DFT results

We ran r²SCAN on elpasolite-type GaNaK2F6 in Fm-3m and found that its electronic permittivity is 2.02.
We ran r²SCAN on kalsilite (KAlSiO4) in P63 and found that its electronic permittivity is 2.37.
We ran r²SCAN on NaBiTe2 in R-3m and found that its electronic permittivity is 11.96.
When the lithium gallium titanium oxide LiGaTiO4 in Imma is calculated with r²SCAN, the electronic permittivity is 4.56, the lowest optical vibration is 82 cm⁻¹, the highest vibration at Γ, with the longitudinal shift is 851 cm⁻¹ and the frequency of Li in step with its own copies is 406 cm⁻¹.
When tungsten(VI) dichloride dioxide (WO2Cl2) in Fmm2 is calculated with r²SCAN, the electronic permittivity is 3.98.
When AgRhS2 in R3m is calculated with r²SCAN, the electronic permittivity is 14.51, the lowest optical vibration at Γ is 19 cm⁻¹ and the highest vibration at Γ, with the longitudinal shift is 384 cm⁻¹.
We ran r²SCAN on sodium tetrachloroiodate (NaICl4) in I4/mcm and found that its electronic permittivity is 4.10.
We ran r²SCAN on half-Heusler CdLiSb and found that its electronic permittivity is 12.50, its lowest optical vibration at Γ is 127 cm⁻¹ and its highest vibration at Γ, with the longitudinal shift is 264 cm⁻¹.
When orthorhombic lithium indium sulfide is calculated with r²SCAN, the electronic permittivity is 4.59, the lowest optical vibration at Γ is 56 cm⁻¹, the highest vibration at Γ, with the longitudinal shift is 410 cm⁻¹ and the mean frequency of the polar vibrations is 219 cm⁻¹.
We ran r²SCAN on Li2SiS3 in Cmc2_1 and found that its electronic permittivity is 4.09.
When Sr2Ge2TeO9 in I222 is calculated with r²SCAN, the electronic permittivity is 3.42, the lowest optical vibration at Γ is 85 cm⁻¹, the highest vibration at Γ, with the longitudinal shift is 756 cm⁻¹ and the mean frequency of the polar vibrations is 209 cm⁻¹.
We ran r²SCAN on potassium hexafluorostannate(IV) (K2SnF6) in P-3m1 and found that its electronic permittivity is 2.06, its lowest optical vibration at Γ is -23 cm⁻¹ and its highest vibration at Γ, with the longitudinal shift is 600 cm⁻¹.
When calcium metaborate (CaB2O4) in C2 is calculated with r²SCAN, the electronic permittivity is 2.76.
When AsPO4 in P2_1 is calculated with r²SCAN, the electronic permittivity is 3.30, the lowest optical vibration at Γ is 66 cm⁻¹ and the highest vibration at Γ, with the longitudinal shift is 1239 cm⁻¹.
We ran r²SCAN on BiLiSeBr2 in Cmcm and found that its electronic permittivity is 6.37.
We ran r²SCAN on the barium indium nitride Ba3In2N4 in Pnna and found that its electronic permittivity is 6.71, its lowest optical vibration at Γ is 20 cm⁻¹, its highest vibration at Γ, with the longitudinal shift is 540 cm⁻¹ and its mean frequency of the polar vibrations is 56 cm⁻¹.
We ran r²SCAN on NaAlBr4 in I41/a and found that its electronic permittivity is 2.98.
When the rubidium titanium fluoride RbTiF5 in Pmma is calculated with r²SCAN, the electronic permittivity is 2.32, the lowest optical vibration at Γ is 25 cm⁻¹, the highest vibration at Γ, with the longitudinal shift is 756 cm⁻¹, the lowest polar vibration is 75 cm⁻¹ and the static birefringence is 4.20.
We ran r²SCAN on the cesium mercury fluoride Cs2HgF4 in I4/mmm and found that its electronic permittivity is 2.55, its lowest optical vibration at Γ is 48 cm⁻¹ and its highest vibration at Γ, with the longitudinal shift is 380 cm⁻¹.
We ran r²SCAN on Sm3NbO7 in C2221 and found that its electronic permittivity is 4.49, its lowest optical vibration at Γ is 73 cm⁻¹, its highest vibration at Γ, with the longitudinal shift is 833 cm⁻¹ and its mean frequency of the polar vibrations is 141 cm⁻¹.
When RbCdF3 in I4/mcm is calculated with r²SCAN, the electronic permittivity is 2.31, the lowest optical vibration at Γ is 28 cm⁻¹ and the highest vibration at Γ, with the longitudinal shift is 497 cm⁻¹.
When intermetallic LiTiNiGa in F-43m is calculated with r²SCAN, the electronic permittivity is 22.16.
We ran r²SCAN on rhombohedral sodium niobium oxide in R3c and found that its electronic permittivity is 4.78, its lowest optical vibration is 100 cm⁻¹, its highest vibration at Γ, with the longitudinal shift is 916 cm⁻¹ and its frequency of Na in step with its own copies is 188 cm⁻¹.
When CeBiO6I in Pca2_1 is calculated with r²SCAN, the electronic permittivity is 6.05.